Simulation summary

1. Li5BeMn2N3S (space group #7): DFT (r2SCAN) formation enthalpy -0.82 eV per atom
2. La3MoO6 (space group #2): DFT (r2SCAN) formation enthalpy -3.28 eV per atom
3. VSi2 (space group I4/mmm): DFT (r2SCAN) formation enthalpy -0.38 eV per atom [observed: VSi2 (hexagonal, P6222): formation enthalpy = -122.2 kJ/mol (298 K)]
4. Cu5InO4 (space group I222): DFT (r2SCAN) formation enthalpy -0.73 eV per atom
5. silver tantalate (space group #167): DFT (r2SCAN) formation enthalpy -2.23 eV per atom
6. PtSnSe3 (space group #62): rev-vdW-DF2 formation enthalpy -0.38 eV per atom
7. phosphorus(V) oxide (space group #12): r2SCAN+rVV10 formation enthalpy -2.13 eV per atom [observed: P4O10 (phase not stated): formation enthalpy = -2984 kJ/mol (298 K)]
8. CaIr5Si3 (space group P63/m): DFT (r2SCAN) formation enthalpy -0.81 eV per atom